DFT results

When neutral magnesium on the aluminum site (MgAl) (site 2 of 3) in Mg5Al9 [#166] (56-atom supercell) is calculated with DFT-r2SCAN, the electronic DOS in a window of about ±0.4 eV centered on the Fermi energy is 0.392 states/eV per atom. When the (11-20) surface of MgCdZn2Te4 [P3m1] (11.0 Å film) is calculated with HISS, the IP is 6.21 eV. When InAuAs2 [#12] is calculated with DFT-PBEsol, the S-wave velocity of the polycrystalline material is 1.856 km s⁻¹ and the Debye temperature (elastic) is 221.7 K. When a (10-10)-oriented Ta2Ni3Ge surface [#194] (12.6 Å thick film) is calculated with DFT-HSE06 (remark: doubtful: it includes the strain energy of another functional's geometry), the γ_surf is 2.63 J m⁻². When a neutral Se vacancy (site 3 of 3) in Zr2Se3Te [C2/m] (36-atom cell, from the pure elements) is calculated with rVV10, the E_form is 2.78 eV. We ran HSEsol on the (110) surface of IrGaGe2 [Cmcm] (10.7 Å film) and found that its calculated energy band gap is 0.00 eV. We ran DFT-PBEsol on SrMg4Ag2 [#136] and found that its bulk elastic modulus is 44 GPa. When copper incorporated on the silver sublattice (CuAg) (next to 3 Ga and 6 Sc) in ScAgGa [#157] (1/9 substitution) is calculated with DFT-HSE06, the electronic DOS in a window of about ±0.4 eV centered on the Fermi energy is 0.315 states/eV per atom. When a (110) film of Co2Pt (about 7 Å thick ({100} on the underlying cubic axes), with Rh for the outermost Co) is calculated with DFT-r2SCAN, the net magnetic moment μ is 1.08 μ_B/atom. We ran r2SCAN+D3(BJ)-ATM on La2PdO2 [I4/mmm] and found that its formation enthalpy is -2.67 eV atom⁻¹. When a neutral vacancy on the lanthanum sublattice (VLa) in La3MnGaS7 [#173] (vs. pure elements, 24 atoms/cell) is calculated with DFT-r2SCAN (remark: not the ground state), the E_form is 8.18 eV. When the (110) surface of TaIr [P4/mmm] (4.0 Å film) is calculated with DFT-PBEsol, the calculated energy band gap is 0.00 eV. When molybdenum incorporated on the titanium sublattice (MoTi) in ilmenite nickel titanate [#148] (12.5% Mo doping) is calculated with DFT-r2SCAN (remark: not the ground state; doubtful), the calculated widest DOS gap near the Fermi level EF is 1.106 eV and the calculated occupied-unoccupied gap is 0.407 eV. We ran optB88-vdW on the (110) surface of LiBa2RuO6 [Fm-3m] (8.5 Å film) and found that its electronic DOS in a window of about ±0.2 eV centered on the Fermi energy is 0.504 states/eV per atom, its spin polarization around the Fermi energy is 49.80 % and its highest spin magnetic moment among all atomic sites is 0.908 μ_B. We ran HISS on aluminum selenide [#109] and found that its calculated widest DOS gap near the Fermi level EF is 3.912 eV and its calculated occupied-unoccupied gap is 3.912 eV. Measurements on Al2Se3 (α) find a band gap of 3.1 eV. We ran TM on Sn substituting for Hf in rock-salt HfC [Fm-3m] (1 in 16) (remark: doubtful: it includes the strain energy of another functional's geometry) and found that its substitution energy E_sub is 5.57 eV.